Computed values

| compound | system | theory | remark | result |
|---|---|---|---|---|
| perovskite-structured BiScO3 | unstressed R3c cell, pseudocubic setting a ≤ b ≤ c, monodomain, constant strain, 0 K | DFT (LDA) | not checked against measurements; the cell is polar, so this may be a frozen ferroelectric's response | permittivity between fields of ±1 MV/cm (along c) 40.1; polarization induced by 1 MV/cm (along c, in the stiffer sense) 3.26 μC/cm²; energy density stored at 1 MV/cm (along c, in the stiffer sense) 1.60 J/cm³; polarization induced by 1 MV/cm (along c, in the softer sense) 3.67 μC/cm²; energy density stored at 1 MV/cm (along c, in the softer sense) 1.86 J/cm³ |
| indium gallium oxide (amorphous, 1 In per 1 Ga) | 108 O atoms, defect-free, melt-quenched sample 5 | LAK on r²SCAN geometries | such values missed their lab check; a learned potential made the glass | mean size of the quadrupole coupling C_Q of ¹⁷O (over all) 4.09 MHz; mean size of the quadrupole coupling C_Q of ¹⁷O (over the 80 bonded to 3 metals) 4.58 MHz; mean size of the quadrupole coupling C_Q of ¹⁷O (over the 27 bonded to 4 metals) 2.72 MHz |
| the reaction SiBr3CH3* → SiBr2CH3* + Br* on Si-terminated HfSi(210) (axes b < c < a) | - | harmonic transition-state theory on RPBE//rev-vdW-DF2 | the saddle is mainly another motion than the bond's breaking | log10 of the forward rate constant in s⁻¹ (200 °C) 10.2; log10 of the forward rate constant in s⁻¹ (300 °C) 10.6; log10 of the forward rate constant in s⁻¹ (400 °C) 10.8; log10 of the backward rate constant in s⁻¹ (300 °C, per site at unit coverages) -4.9; log10 of the reaction probability per collision from the gas (300 °C) -7.4 |
| Ti(CH3)Cl3 + H → TiCl3 + CH4 reaction with all species adsorbed on Si/Ti-terminated Ti5Si3(0001) | - | rev-vdW-DF2 | this method puts whole depositions too far uphill; the program warned about an electronic state | reaction energy (each species adsorbed separately) -0.10 eV |
| a single Nb adatom on bare MgO(100) | - | transition-state theory on PBEsol with r²SCAN+rVV10's prefactor | the same calculation in r2SCAN+rVV10 missed its lab check on barriers | rate per path of hopping in the easiest direction (25 °C) 28 s⁻¹; rate per path of hopping in the easiest direction (100 °C) 3500 s⁻¹; rate per path of hopping in the easiest direction (250 °C) 850000 s⁻¹; rate per path of hopping in the easiest direction (400 °C) 1.8e+07 s⁻¹ |
| charge-compensated Ba-doped tetragonal Hf0.5Zr0.5O2 (P42/nmc) with Ba on 6.25% of cation sites and vacancies on 3.12% of O sites | coherent with the (111) plane of the polar phase at -2% biaxial strain, in its own most stable orientation, one SQS supercell (Hf15Zr15Ba2O62) | DFT-PBEsol | the same calculation in r2SCAN+rVV10 missed its lab check; the tetragonal cell is distorted, and is tetragonal only on average | energy relative to the polar Pca21 film -28.4 meV per formula unit |
| hydroxylated monoclinic HfO2(001) surface bearing 7.6 bridging OH per nm² | reaction O-H* + O-SiH3* → (O)2SiH2* + H2 (later ligand exchange; following O-H* + SiH3(NiPr2) → O-SiH3* + HNiPr2; the grafted Si is bonded to one O of the surface), simulation cell of area 1.06 nm² | r²SCAN+rVV10 | may be largely strain | computed gap of the thin slab with its surface states (after the step, with any gaseous product gone) 4.57 eV |
| clean α-Al2O3(1-102) | Cl atom (bonded to Si, and to Al of the surface) of intact adsorbed SiMe3Cl, 0.82 nm⁻² coverage | r²SCAN on r²SCAN+rVV10 geometries | at best metastable, as a reacted form is lower | Bader charge of Cl (ground state) -0.80 e; Bader charge of Cl (with the core hole, counting its charge) -0.04 e; adsorbate's gain of Bader electrons with the core hole (which overstates the charge transfer) 0.10 |